Calculated properties

According to DFT (PBEsol), the band of the Si-O stretch of OH bonded to Hf and Si (mixed with the torsion of OH bonded to Si; 2 modes per cell) at the reacting site before the step Hf-O-H* + InMe3 → Hf-O-InMe2* + CH4 (earlier: HfCl4 binds at O-H and loses Cl as HCl, then H2O replaces the grafted group's Cl with OH, releasing HCl (three times)) on α-cristobalite SiO2(101) with a single-silanol density of 4.9 nm⁻² (1.6 nm² cell) has an average length of the stretching bonds of 1.679 Å.